{"formula": "Ta3GaC", "sg": "Cmcm", "xc": "r²SCAN+SOC", "D(E) averaged from about 0.2 eV below to about 0.2 eV above E_F [states/eV per atom]": 0.327}
{"formula": "Ti3Cu2", "sg": "I4/mmm", "case": "on the lattice of Zr3Cu2", "xc": "r²SCAN+SOC", "D(E) averaged from about 0.2 eV below to about 0.2 eV above E_F [states/eV per atom]": 1.222}